Calculated properties

According to r2SCAN shifted to the HSE06 gap, monoclinic HfN4Na2Np (space group P2/m) has a refractive index n for 589 nm light polarised almost normal to the a–b plane of 2.29, a refractive index nb at 589 nm of 2.99 and a refractive index n at 3° from [100] (λ = 589 nm) of 3.20.
According to r2SCAN shifted to the HSE06 gap, monoclinic La3N6NpSr2 (space group C2/m) has a refractive index n at 33° from [100] (λ = 589 nm) of 2.32, a refractive index nb at 589 nm of 2.85 and a n at 589 nm along the indicatrix axis 53° from the crystallographic c axis of 2.98.
At the r2SCAN+rVV10 shifted to the HSE06 gap level, Na3SnCl6 (space group R3) shows a refractive index perpendicular to the c axis at 589 nm of 1.84 and a refractive index at 589 nm for light polarized along c of 1.80.
At the r2SCAN+rVV10 shifted to the HSE06 gap level, rhombohedral CrSe3Si (space group R-3) shows a refractive index perpendicular to the c axis at 589 nm of 3.53 and a refractive index at 589 nm for light polarized along c of 3.00.
According to r2SCAN+U shifted to the HSE06 gap, triclinic CoFO4S (space group P-1) has a real part of the refractive index at 589 nm with the electric field 57° off the b axis of 1.94, a refractive index n at 55° from [100] (λ = 589 nm) of 2.04 and a real part of the refractive index at 589 nm with the electric field 41° off the b axis of 2.17.
At the r2SCAN+rVV10 shifted to the HSE06 gap level, monoclinic AgBaLaS3 (space group C2/m) shows a refractive index at 589 nm normal to the bc plane of 2.55, a refractive index at 589 nm for light polarized along c of 2.60 and a refractive index nb at 589 nm of 2.64.
At the r2SCAN+rVV10 shifted to the HSE06 gap level, RbVP2S7 (space group C2) shows a refractive index at 589 nm for light polarized along c of 2.18, a refractive index nb at 589 nm of 2.35 and a refractive index at 589 nm normal to the bc plane of 2.40.
According to r2SCAN+rVV10 shifted to the HSE06 gap, tetragonal AsGa2Se4 (space group P4/nnc) has a refractive index perpendicular to the c axis at 589 nm of 3.74 and a refractive index at 589 nm for light polarized along c of 3.09.